DFT results

1. monoclinic Ni$_{7}$PdGeSi$_{7}$ (Pm), neutral Si vacancy (site 4 of 7), 32-atom host supercell: DFT-HSE06 density of electronic states g(E) within roughly 0.4 eV on either side of the Fermi level 0.222 states/eV per atom
2. Fe3C-type Pt$_{3}$Si: r²SCAN+rVV10+SOC density of electronic states g(E) within roughly 0.4 eV on either side of the Fermi level 0.302 states/eV per atom
3. hexagonal Co$_{3}$Si (P6$_{3}$/mmc), Hf substituting for Co, 1 out of 18: DFT-PBEsol density of electronic states g(E) within roughly 0.4 eV on either side of the Fermi level 1.276 states/eV per atom
4. tetragonal Zn$_{4}$LaMg$_{2}$ (I4/mmm), neutral La self-interstitial, 28-atom host supercell: HISS density of electronic states g(E) within roughly 0.4 eV on either side of the Fermi level 0.366 states/eV per atom
5. monoclinic Au$_{3}$InSbBi (P2$_{1}$/m): DFT-r2SCAN density of electronic states g(E) within roughly 0.4 eV on either side of the Fermi level 0.407 states/eV per atom
6. Pt2Ni2GeSi (P4mm), neutral Si vacancy, 24-atom cell: DFT-HSE06 density of electronic states g(E) within roughly 0.4 eV on either side of the Fermi level 0.292 states/eV per atom
7. Pd6Ag2Ge (P-62m), neutral Ge-on-Ag antisite, 27-atom cell: r²SCAN+D3(BJ)-ATM density of electronic states g(E) within roughly 0.4 eV on either side of the Fermi level 0.413 states/eV per atom
8. hexagonal Zn$_{3}$Mg$_{5}$ (P6$_{3}$/mcm), neutral H at an interstitial site, 32-atom host supercell: DFT-r2SCAN density of electronic states g(E) within roughly 0.4 eV on either side of the Fermi level 0.308 states/eV per atom
9. orthorhombic Ni$_{5}$Pt$_{6}$P (Immm): DFT-r2SCAN density of electronic states g(E) within roughly 0.4 eV on either side of the Fermi level 0.948 states/eV per atom, spin polarization near E$_{F}$ -61.78 %, maximum spin magnetic moment on a single atom 0.937 μB
10. LaMnSiN (P4/nmm): WC density of electronic states g(E) within roughly 0.4 eV on either side of the Fermi level 0.518 states/eV per atom, spin polarization near E$_{F}$ 8.71 %, maximum spin magnetic moment on a single atom 1.691 μB
11. monoclinic Bi$_{3}$SeS$_{3}$ (P2$_{1}$/m), Sb substituting for Se, 1 out of 4: OFR2 density of electronic states g(E) within roughly 0.4 eV on either side of the Fermi level 0.300 states/eV per atom
12. hexagonal InY$_{3}$N$_{2}$ (P6$_{3}$/mmc), Gd substituting for Y (6-fold site), 1 out of 18: DFT-PBEsol density of electronic states g(E) within roughly 0.4 eV on either side of the Fermi level 0.429 states/eV per atom, spin polarization near E$_{F}$ -1.15 %, net spin magnetisation per cell 7.019 μB, maximum spin magnetic moment on a single atom 6.908 μB
13. tetragonal BiPd$_{5}$Se (P4/mmm): mBEEF density of electronic states g(E) within roughly 0.4 eV on either side of the Fermi level 0.608 states/eV per atom
14. hexagonal MoNb$_{2}$N$_{3}$ (P$\bar{6}$m2), F substituting for N (site 2 of 3), 1 out of 24: TM density of electronic states g(E) within roughly 0.4 eV on either side of the Fermi level 0.478 states/eV per atom
15. trigonal Ti$_{3}$S$_{5}$Te (P3m1), neutral S vacancy (site 5 of 5), 36-atom host supercell: rVV10 density of electronic states g(E) within roughly 0.4 eV on either side of the Fermi level 0.596 states/eV per atom
16. CsCl-type cobalt monosilicide, In substituting for Co, 6.25% In doping: DFT-r2SCAN density of electronic states g(E) within roughly 0.4 eV on either side of the Fermi level 0.523 states/eV per atom, spin polarization near E$_{F}$ -52.34 %, maximum spin magnetic moment on a single atom 0.879 μB
17. trigonal Sn$_{2}$Cu$_{3}$Ni$_{6}$Sb (P$\bar{3}$m1): DFT-HSE06 density of electronic states g(E) within roughly 0.4 eV on either side of the Fermi level 0.360 states/eV per atom
18. tetragonal Mg$_{2}$Sr$_{3}$ (P4/mmm), neutral Sr vacancy (site 4 of 4), 40-atom host supercell: DFT-r2SCAN density of electronic states g(E) within roughly 0.4 eV on either side of the Fermi level 0.970 states/eV per atom
19. cubic Al$_{4}$ZrHf (F$\bar{4}$3m): DFT-PBEsol density of electronic states g(E) within roughly 0.4 eV on either side of the Fermi level 0.373 states/eV per atom
20. triclinic Ga$_{3}$In$_{4}$Te$_{6}$Se (P$\bar{1}$): DFT-r2SCAN density of electronic states g(E) within roughly 0.4 eV on either side of the Fermi level 0.422 states/eV per atom
21. NbWCo6 (Pmm2): DFT-r2SCAN density of electronic states g(E) within roughly 0.4 eV on either side of the Fermi level 0.823 states/eV per atom, spin polarization near E$_{F}$ -42.36 %, maximum spin magnetic moment on a single atom 1.340 μB
22. IrO2 (P42/mnm), Pb substituting for Ir, 1 in 8: DFT-HSE06 density of electronic states g(E) within roughly 0.4 eV on either side of the Fermi level 0.356 states/eV per atom
23. tetragonal Au$_{4}$Pd$_{2}$Ca (I4/mmm), Cd substituting for Au, 1 out of 16: rev-vdW-DF2 density of electronic states g(E) within roughly 0.4 eV on either side of the Fermi level 0.355 states/eV per atom
24. tetragonal CrCu$_{4}$Se$_{4}$ (I$\bar{4}$2m): vdW-DF-C09 density of electronic states g(E) within roughly 0.4 eV on either side of the Fermi level 0.438 states/eV per atom, spin polarization near E$_{F}$ 90.35 %, maximum spin magnetic moment on a single atom 2.346 μB
25. trigonal dipalladium silicide (P31m), In substituting for Si (site 2 of 2), 1 out of 9: MVS density of electronic states g(E) within roughly 0.4 eV on either side of the Fermi level 0.245 states/eV per atom
26. orthorhombic Pd$_{2}$Nb$_{10}$Ti$_{3}$Ta (Pmmm): DFT-r2SCAN density of electronic states g(E) within roughly 0.4 eV on either side of the Fermi level 1.321 states/eV per atom, mixing energy relative to Ta$_{2}$Nb$_{5}$Pd and Ti$_{2}$Nb$_{5}$Pd in the I4/mmm structure 1.847 meV per atom
27. cubic Zn$_{7}$Pd (Fm$\bar{3}$m): DFT-PBEsol density of electronic states g(E) within roughly 0.4 eV on either side of the Fermi level 0.255 states/eV per atom
28. TaPdCu4 (F-43m), neutral Pd-on-Ta antisite, 24-atom cell: DFT-HSE06 density of electronic states g(E) within roughly 0.4 eV on either side of the Fermi level 0.319 states/eV per atom
29. InB4Sb5 (Cm): r²SCAN+SOC density of electronic states g(E) within roughly 0.4 eV on either side of the Fermi level 0.090 states/eV per atom
30. rhombohedral Co$_{3}$MoGe$_{4}$ (R3): rMS-RPBEl density of electronic states g(E) within roughly 0.4 eV on either side of the Fermi level 0.610 states/eV per atom, spin polarization near E$_{F}$ -17.60 %, maximum spin magnetic moment on a single atom 0.856 μB
31. tetragonal Ru$_{3}$Nb$_{2}$Ca (P4/mmm): DFT-HSE06 density of electronic states g(E) within roughly 0.4 eV on either side of the Fermi level 0.339 states/eV per atom
32. ScCu5Sn2 (P4/mmm), Nb substituting for Sc, 1 in 4: DFT-HSE06 density of electronic states g(E) within roughly 0.4 eV on either side of the Fermi level 0.236 states/eV per atom